DFT results

Q: What does DFT (PBEsol) give for fluorine diffusion along the CSL heterointerface of Cu(111) and Ru(0001) (13:12 surface unit cells, twist angle 16.1°, in-plane strain in Ru of -2.7% and -2.7%) (remark: the same calculation in r2SCAN missed its lab check; an idealized interface)?
A: The E_seg relative to the most stable bulk Cu site (negative = bound) is -0.49 eV.

Task: estimate the RPBE result for Mn diffusion along the Σ13 (510)[001] symmetric tilt grain boundary in fcc Cu (remark: the same calculation in r2SCAN missed its lab check).
Answer: E_seg relative to the most stable bulk Cu site (negative = bound) -0.39 eV

Q: What does DFT (PBEsol) give for Pd hopping along the coincidence-site interface of Cu(111) with Si-terminated cubic 3C-SiC(111) (surface cell ratio 13:9, misorientation 13.9°, ε1 = -1.4% and ε2 = -1.4% in SiC) (remark: the same calculation in r2SCAN missed its lab check; an idealized interface)?
A: The E_seg relative to the most stable bulk Cu site (negative = bound) is -0.26 eV.